According to CCSD(T)//PBE0-D3(BJ), the gas-phase reaction AlH2(NiPr2) → AlH + HNiPr2 (remark: not checked against measurements) has a one-step activation enthalpy at 298 K of 264.9 kJ mol⁻¹.
At the LAK on r2SCAN geometries level, an In atom (bonded to 5 O; 2.97 Å from the defect) at an O vacancy holding one H (charge -1; as H on metal; the missing O was bonded to 1 In, 1 Ga and 2 Zn; nearest metals Ga at 1.2 Å, Ga at 1.7 Å, Ga at 2.8 Å, Zn at 3.0 Å and In at 3.3 Å) in amorphous InGaZnO4 quenched at 3 K/ps (remark: such values missed their lab check, which had only other elements; a learned potential made the glass; it may ionize in a larger cell; metals trap two of the electrons, and in HSE06 such forms are almost never as stable as charge +1) shows an indium-115 quadrupolar coupling C_Q of -132 MHz.
At the transition-state theory on optB88-vdW//r2SCAN+rVV10 level, H2 adsorbed on a full inhibitor layer of pyrrole (bound by pyrrole → C4H4N* + ½ H2; 4.0 per nm²) on bare Cu(111) slab (10 Pa gas pressure, 1.48 nm² cell) (remark: r2SCAN+rVV10 missed its lab check on layers' densities and losses) shows a log10 of the equilibrium fractional coverage by the intact molecule at 250 °C, ignoring reactions of -6.8.
At the r2SCAN level, Co in an interstitial position in wurtzite GaN (lowest-energy state along the hop path) (remark: not checked against measurements) shows a relaxation volume for q = +2, E_F at the VBM of 12.0 Å³ and a relaxation volume (charge state +2, electron reservoir at the CBM) of 23.4 Å³.
According to r2SCAN, B2 MgAu in Pm-3m (remark: not checked against measurements) has a fraction of the Fermi surface area on open sheets of 87 %, a closed hole pocket share of the Fermi surface area of 6 % and a S_e,closed/S_FS (area ratio, closed electron pockets to total Fermi surface) of 7 %.
According to r2SCAN+rVV10, an O atom (in OS; bonded to S, and to Si of the surface) of reacted SOCl2 (split into OS (on Ni and Si) and 2 × Cl (on Si)) on pristine NiSi(010) in the Pnma setting with b as the smallest lattice parameter (surface coverage 0.89 nm⁻²) (remark: the thin slab distorts; the surface is metastable, as it has a lower form; other products may be lower) has an interatomic distance between bonded O and S atoms of 1.68 Å, a bond length between adsorbate O and surface Si of 1.69 Å and a height h above the top non-H atom of the adsorbate-free slab of 1.5 Å.
According to HSE06, F on C's site next to a vacancy of Si in 4H-SiC in P63mc (4H polytype, charge 0, spin 1/2, on the hexagonal site of C and the quasi-cubic site of Si, about C1 symmetry, nucleus: C with 4 Si at 1.88 to 1.90 Å, 2.93 Å from the atom with the most spin) has a smallest-magnitude principal component of the carbon-13 HFC tensor of 9.08 MHz, an A(¹³C) principal value (second largest in magnitude) of 9.13 MHz, an A(¹³C) principal value (largest in magnitude) of 26.2 MHz and a core-polarization correction to the ¹³C Fermi-contact hyperfine coupling of -6.04 MHz.
According to TASK, an N vacancy near the interface of Si3N4 on the polar faces of GaN (3.7 Å into the amorphous Si3N4 from interface 1, the Ga face, (0001), of GaN against Si3N4, at a site bonded to 3 Si) (remark: one site in one model; the defect moves or rebonds away from this site; includes a wider rearrangement of the stack; the same calculation in HSE06 missed its lab check) has a (+1/-1) charge transition level above the VBM of GaN of 2.03 eV.
At the rev-vdW-DF2 level, CO2 on Al-terminated γ-TiAl(110) (remark: this method missed its lab check) shows a surface binding energy of the adsorbate, E_b (negative if bound) of -1.19 eV and a formation energy w.r.t. H2O(g) + CH4(g) + H2(g) of 0.80 eV.
At the r2SCAN+rVV10 level, B2H6 adsorbed on Si(100)-(2×1), with one H on each dimer atom (coverage 0.85 per nm², intact) shows a closest nonbonded contact between adsorbate B and surface H of 2.88 Å and a largest change in boron-hydrogen bond length on adsorption of 0.004 Å.
At the HSE06 level, a vacant S site neighboring H in an interstitial position in tungstenite (WS2) in P63/mmc (2H polytype, at the measured lattice, charge +1, C3v symmetry, local vibrational mode: the highest of 2) shows a harmonic frequency of 1113 cm-1.
According to RPBE//rev-vdW-DF2, Al(Me-amd)(CH3) adsorbed on Ru(0001) (Me-amd: N,N'-dimethylacetamidinate) (remark: the same calculation in rev-vdW-DF2 missed its lab check) has an E_form using solid Al and CH4, NH3 and H2 gases as references of 4.43 eV.
At the LDA level, anatase-type TiO2 with Sn occupying 7 of the Ti sites in 8 formula units (one SQS realization, zero-stress geometry, s.g. P-42m, axes in the parent anatase setting with a ≤ b) (remark: not checked against measurements) shows an a of 3.934 Å, a cell parameter along the b axis of 3.934 Å, a cell parameter along the c axis of 10.188 Å and a cell volume per formula unit of 39.42 Å³.
At the r2SCAN-D4//ωB97X-D3(BJ) level, the dissociative attachment process e + TaCl2Br2 → Cl + TaClBr2⁻ in the gas phase (remark: not checked against measurements) shows a thermochemical reaction threshold ΔE(0 K) of 3.01 eV.
According to HSE06 on r2SCAN geometries, an In atom (bonded to 6 O; to 5 O without the defect; 3.05 Å from the defect) at an O vacancy holding one H (charge -1; as H on metal; the missing O was bonded to 3 In and 1 Zn; nearest metals In at 1.7 Å, Zn at 2.0 Å, Zn at 2.2 Å, Zn at 2.7 Å and Zn at 3.0 Å) in amorphous In-Zn oxide (In:Zn = 1:3) (remark: such values missed their lab check, which had only other elements; a learned potential made the glass; it may ionize in a larger cell; metals trap two of the electrons, and in HSE06 such forms are almost never as stable as charge +1) has an indium-115 quadrupolar coupling C_Q of 283 MHz.
At the r2SCAN-D4//ωB97X-D3(BJ) level, the gas-phase dissociation Hf(SiH3)(OMe)3 → Hf(SiH3)(OMe)2 + OCH3 (remark: not checked against measurements) shows a 0 K bond dissociation energy of 5.24 eV.
According to r2SCAN, a Re atom occupying a Mg lattice site in normal spinel MgAl2O4 (remark: this charge state isn't settled) has a shortest Re–O bond length, q = -2 of 1.95 Å and a magnitude of the Re displacement from its lattice site for defect charge -2 of 0.68 Å.
According to r2SCAN+rVV10, Co(CO)3(NO) adsorbed on a bare RuAl(110) slab (molecularly adsorbed at 1.00 per nm²) (remark: at best metastable, as a reacted form is lower in r2SCAN+rVV10) has a surface deformation energy of 0.59 eV, an energy cost of distorting the adsorbate from its free geometry to its adsorbed geometry of 3.49 eV, an interaction energy (E_int) of the distorted fragments, adsorbate and surface of -8.17 eV and a nonlocal dispersion contribution to the adsorption energy of -0.70 eV.
According to rev-vdW-DF2, the reaction CH2CCCHCHC* + O* → CHCCCHCHC* + OH* on Ir(211) (remark: not checked against measurements) has a ΔE of reaction with adsorbates at infinite separation of -0.04 eV.
According to r2SCAN, a C atom occupying a Si lattice site neighboring Cu in an interstitial position in alpha-quartz SiO2 in P3221 (charge +1, atom: C with 4 O at 1.36 to 1.45 Å, part of the defect) has a ground-state Bader charge of C of 2.30 e.
According to RPBE//r2SCAN+rVV10, the reaction O(surface) + 2 HBr(g) → 2 Br(surface) + H2O(g) on initially clean α-Al2O3(0001) surface with 2.9 O atoms per nm² each replaced by 2 Br (surface area of 1.37 nm² per cell) (remark: not checked against measurements; a rebuilt layer, which a real surface needn't reach) has a mean energy of reaction for building up this coverage from zero of -1.54 eV and an avg. reaction energy, initial coverage 0.7 nm⁻², final coverage as stated of -1.41 eV.
At the DD-r2SCAN level, S on O's site in monoclinic HfO2 in P21/c (in its lowest form at each charge) (remark: the supercell may bias an open shell's anisotropy; not checked against measurements) shows a minimum principal component of the elastic dipole tensor, charge state -1, Fermi level at the valence band maximum (positive for expansion) of 2.7 eV, a middle principal elastic dipole moment at charge -1, Fermi level at VBM (sign convention: positive expands the crystal) of 12.1 eV and a largest principal elastic dipole component, q = -1, Fermi level referenced to and set at the VBM (positive sign for lattice dilation) of 22.3 eV.
At the HSE06 on r2SCAN geometries level, Si hopping between interstitial positions in Ti2CN in I41/amd (atomically ordered alloy) (remark: not checked against measurements; a hybrid on so coarse a k-mesh is unreliable in a metal) shows a diffusion barrier along [100] of 1.32 eV.
At the B3LYP-D4/C-PCM level, the first transition state in the aqueous cleavage of the Si-O bond of Si(CH3)-O at a corner of the cage Si4O6, whose other corners bear H (a cluster model of a low-k organosilicate) by F⁻ (3 further explicit waters, etchant at 1 mol/L, associative path; at this point: Si-F forms) shows a silicon–oxygen separation along the bond to the leaving group of 1.715 Å, an imaginary frequency magnitude of 96 cm-1, a forming Si–F bond distance of 2.413 Å and an angle between the forming bond and the leaving-group bond of 177 deg.